Computed values

At the GFN1-xTB (tight binding) level, WSe3 (tungsten triselenide) [#129] (remark: doubtful: it relaxed to a cell whose proportions differ from the given one's by over 8%) shows a density of states within about 0.2 eV of the Fermi level of 0.199 states/eV per atom. According to DFT-PBEsol, La2MgGe2 [#127] (on the lattice of MgY2Ge2) has a density of states within about 0.2 eV of the Fermi level of 0.414 states/eV per atom. According to DFT-PBE, ordered Hf0.6Zr0.4N [#71] (+2% biaxial strain in the (100) plane, other dimensions held) has a density of states within about 0.2 eV of the Fermi level of 0.323 states/eV per atom, an energy relative to the unstrained cell of 16.92 meV/atom and a mean in-plane stress, positive in tension of 11.20 GPa. At the revTPSS level, Sn2Cu3Ag3 [#25] shows a density of states within about 0.2 eV of the Fermi level of 0.272 states/eV per atom. At the GFN1-xTB (tight binding) level, AlB3N2P2 [#156] shows a density of states within about 0.2 eV of the Fermi level of 0.188 states/eV per atom. At the DFT-r2SCAN level, a sheet of MoVTe4 shows a density of states within about 0.2 eV of the Fermi level of 0.431 states/eV per atom. According to DFT-PBEsol, Ru2LaKO6 [#121] (+0.75% biaxial strain in the (001) plane) has a density of states within about 0.2 eV of the Fermi level of 0.775 states/eV per atom, a spin polarisation near the Fermi level of -15.66 % and a largest spin moment on one atom of 0.474 μB. According to DFT-r2SCAN, Au8S [#216] (at 2 GPa) has a density of states within about 0.2 eV of the Fermi level of 0.116 states/eV per atom. According to DFT (LDA), B11 AgTi [#129] (+1.5% uniaxial strain along [100], other dimensions held) has a density of states within about 0.2 eV of the Fermi level of 0.434 states/eV per atom, a mean Fermi velocity of 4.237 10⁵ m/s, an energy relative to the unstrained cell of 2.427 meV/atom and a uniaxial stress, positive in tension of 3.019 GPa. At the PW91 level, Sn4C3Ge [#156] (-1.5% biaxial strain in the (11-20) plane) shows a density of states within about 0.2 eV of the Fermi level of 0.202 states/eV per atom, an energy relative to the unstrained cell of 3.695 meV/atom and a mean in-plane stress, positive in tension of -2.351 GPa. At the DFT-PBEsol level, V3ZrSi2Ge2 [#6] (on the lattice of ZrTi3Si2Ge2) shows a density of states within about 0.2 eV of the Fermi level of 0.939 states/eV per atom and a largest spin moment on one atom of 0.023 μB. At the DFT-r2SCAN level, CdAg7 [#65] shows a density of states within about 0.2 eV of the Fermi level of 0.258 states/eV per atom. According to DFT-PBE, Sn4Ag [#187] (remark: doubtful) has a density of states within about 0.2 eV of the Fermi level of 0.400 states/eV per atom. At the LDA (VWN) level, PrAgH2 [#164] (at 1.5 GPa) shows a density of states within about 0.2 eV of the Fermi level of 2.633 states/eV per atom, a spin polarisation near the Fermi level of 95.63 % and a largest spin moment on one atom of 1.944 μB. At the DFT-r2SCAN level, Pd2BaP2 [#123] (on the lattice of BaPd2As2) shows a density of states within about 0.2 eV of the Fermi level of 0.204 states/eV per atom. At the PBEsol+D3(BJ) level, eta-AuSn4 [Ccce] shows a density of states within about 0.2 eV of the Fermi level of 0.445 states/eV per atom. At the DFT-PBE level, ZrNiSi2 [Pmn21] (+1.6% biaxial strain in the (001) plane) shows a density of states within about 0.2 eV of the Fermi level of 0.286 states/eV per atom, an energy relative to the unstrained cell of 6.287 meV/atom and a mean in-plane stress, positive in tension of 4.446 GPa. According to DFT (LDA), NbO2 (niobium dioxide) [#141] has a density of states within about 0.2 eV of the Fermi level of 0.255 states/eV per atom. According to DFT-PBEsol, Nb2VRe [P2/m] has a density of states within about 0.2 eV of the Fermi level of 0.748 states/eV per atom, a mean Fermi velocity of 5.109 10⁵ m/s, a shear modulus (Hill average) of 84.63 GPa, a Young's modulus (Hill average) of 226.6 GPa, a Poisson's ratio (Hill average) of 0.339 and a longitudinal speed of sound in a polycrystal of 5.539 km/s. According to DFT (LDA), Bi3Ca [#221] (remark: doubtful) has a density of states within about 0.2 eV of the Fermi level of 0.448 states/eV per atom and a mean Fermi velocity of 9.785 10⁵ m/s. At the DFT-PBE level, C54-titanium disilicide (+1.2% biaxial strain in the (001) plane) shows a density of states within about 0.2 eV of the Fermi level of 0.373 states/eV per atom, an energy relative to the unstrained cell of 3.926 meV/atom and a mean in-plane stress, positive in tension of 3.495 GPa. At the revPBE level, NbWGe2Si2 [Cm] (-2% biaxial strain in the (001) plane) shows a density of states within about 0.2 eV of the Fermi level of 0.281 states/eV per atom. At the optB88-vdW level, InCuCoSb [#31] shows a density of states within about 0.2 eV of the Fermi level of 0.651 states/eV per atom. At the DFT-PBEsol level, MoLi3I6 [#225] (at 15 GPa) shows a density of states within about 0.2 eV of the Fermi level of 0.521 states/eV per atom. At the DFT-r2SCAN level, SnCo3V3GeSi2 [#6] (on the lattice of Mo3Co3SnGeSi2) shows a density of states within about 0.2 eV of the Fermi level of 0.801 states/eV per atom, a spin polarisation near the Fermi level of 13.20 % and a largest spin moment on one atom of 1.354 μB. According to DFT-PBEsol, Hf4ZrN5 [Immm] (+1.5% biaxial strain in the (001) plane) has a density of states within about 0.2 eV of the Fermi level of 0.290 states/eV per atom, an energy relative to the unstrained cell of 8.000 meV/atom and a mean in-plane stress, positive in tension of 7.669 GPa. At the DFT-r2SCAN level, ordered Ru2Ge0.5Si0.5 [#187] (at 6 GPa) shows a density of states within about 0.2 eV of the Fermi level of 1.303 states/eV per atom. According to vdW-DF-cx, ZnGeN2 (zinc germanium nitride) [#187] (at 0.5 GPa) has a density of states within about 0.2 eV of the Fermi level of 0.390 states/eV per atom. According to revTPSS, ordered W0.6Mo0.4 [#69] (+1% biaxial strain in the (001) plane) has a density of states within about 0.2 eV of the Fermi level of 0.501 states/eV per atom. At the PW91 level, Al3Cu2Ru5 [#10] shows a density of states within about 0.2 eV of the Fermi level of 1.100 states/eV per atom. According to DFT-PBEsol, WNi [#25] has a density of states within about 0.2 eV of the Fermi level of 0.897 states/eV per atom. At the RPBE level, FeCo [#221] shows a density of states within about 0.2 eV of the Fermi level of 0.645 states/eV per atom, a spin polarisation near the Fermi level of -55.90 % and a largest spin moment on one atom of 2.884 μB. In experiments on it, the ordered moment is 2.8 μB (for Fe, ordered alloy, approximate, neutron diffraction and magnetization).